## bare 4H-SiC(11-20), surface Si atom (bonded to 3 C, and to O of the adsorbate; 0.1 Å below the adsorbate-free surface's top heavy atom; one of 3 alike) beside adsorbed atomic O, coverage 0.93 per nm²
r2SCAN ΔSCF on r2SCAN+rVV10 geometries results
remark: a bond of the surface opens
binding energy Eb of the silicon 2p3/2 level with respect to the vacuum level of the surface without adsorbates (calibrated to one measured line): 106.08 eV
silicon 2p3/2 core-electron binding energy shift (ΔCEBE) from the same level in the substrate: 0.55 eV
Si 2p3/2 core-level shift excluding final-state screening, relative to the same line of the substrate: 0.52 eV
Si 2p3/2 core-level shift from the substrate line (final-state part only): 0.03 eV

## [Sr(HSO4)(H2O)7]⁺ in aqueous solution, square antiprismatic, singlet, ligand bound by 1 sulfuryl O, protonated at sulfuryl O; ligand, in any protonation state: sulfate
B3LYP-D4/C-PCM with no outer waters results
d(O–H) of the most positively charged hydrogen: 0.972 Å
vibrational zero-point energy: 506.8 kJ/mol
coordination number of strontium: 8

## Al3Hf (No. 139), free-standing (101) nanofilm (thickness 2.96 nm), D022 structure, 33 atomic layers, both faces Al-terminated and cut 0.90 Å above the next Al layer
r²SCAN results
remark: not checked against measurements; partly reconstructed from the ideal cut
energy ΔE above the bulk crystal at T = 0 K with Al metal as the reservoir for atoms in excess of stoichiometry: 0.109 eV atom⁻¹
nominal-area surface energy γ (0 K, excess atoms at the chemical potential of bulk Al metal): 1.51 J/m^2

## clean Pt(111), reaction Ru(dmbd)(CO)3 → Ru(dmbd)(CO)2* + CO* (dissociative adsorption; dmbd = 2,3-dimethylbutadiene), 1.07 nm² cell
r2SCAN+rVV10 results
remark: a bond of the adsorbed molecule has already changed; its electronic state is in doubt
ZPE shift of the initial-state adsorption energy (before reaction): -0.02 eV